| Formula | Space group | Theory | Remark | Result |
|---|---|---|---|---|
| Sr3In2As4 | Pnnm | r2SCAN+rVV10 | - | first-order pressure coefficient of the electronic gap 32.1 meV/GPa; computed volumetric deformation potential of the energy gap -1.37 eV; computed a_V (lowest direct gap) -1.37 eV; hydrostatic bulk modulus 42.6 GPa |
| pyrochlore Sm2Tc2O7 | - | HSE06 hybrid DFT | 4f levels left out | computed smallest valence-to-conduction band separation at the same k-point 2.95 eV |
| LaAu11Sn | C2/m | r2SCAN meta-GGA | - | Sn 5s PDOS per atom integrated over occupied states 1.5; occupied Sn 5s band center relative to the Fermi level -8.20 eV; Sn 5p PDOS per atom integrated over occupied states 3.0; occupied Sn 5p band center relative to the Fermi level -4.39 eV |
| C14H8CuF4N4O4 | P-1 | r2SCAN+rVV10 | - | ⟨V_Bader⟩(Cu) 12.6 Å³; ⟨V_Bader⟩(C) 8.5 Å³; ⟨V_Bader⟩(O) 15.8 Å³; ⟨V_Bader⟩(N) 13.6 Å³; ⟨V_Bader⟩(H) 5.1 Å³; ⟨V_Bader⟩(F) 14.8 Å³ |
| Pd4P | I41/a | r2SCAN meta-GGA | - | worst-axis ρ_0λ 18.9 ×10⁻¹⁶ Ω m² |
| Cd(VO)2(PO4)2 | P21/c | r2SCAN+U | - | O 2p PDOS per atom integrated over occupied states 5.0; mean energy of the filled oxygen 2p states measured from the valence band edge -4.22 eV |
| Na3Ca2ZrO6 | C2/m | r2SCAN meta-GGA | - | ⟨V_Bader⟩(Na) 8.4 Å³; ⟨V_Bader⟩(Ca) 11.5 Å³; ⟨V_Bader⟩(Zr) 10.2 Å³; ⟨V_Bader⟩(O) 16.8 Å³ |
| RbTlPdBr4 | Pmmm | r2SCAN+rVV10 | - | single-crystal elastic constant C11 24.2 GPa; single-crystal elastic constant C12 11.9 GPa; single-crystal elastic constant C13 10.9 GPa; single-crystal elastic constant C22 32.5 GPa; single-crystal elastic constant C23 5.9 GPa; single-crystal elastic constant C33 26.4 GPa |